Simulation summary

crystal	symmetry	method	result
Ga$_{2}$Rh$_{3}$V	P4/mmm	HSEsol	density of states within about 0.2 eV of the Fermi level 0.312 states/eV per atom
C11b PdTi$_{2}$	-	r²SCAN	density of states within about 0.2 eV of the Fermi level 0.590 states/eV per atom; mean Fermi velocity 4.497 10⁵ m/s; Drude plasma energy (mean over directions) 4.577 eV; Drude plasma energy (in the basal plane) 4.848 eV; Drude plasma energy (along c) 3.979 eV; resistivity times mean free path, ρλ (mean over directions) 11.29 10⁻¹⁶ Ω m²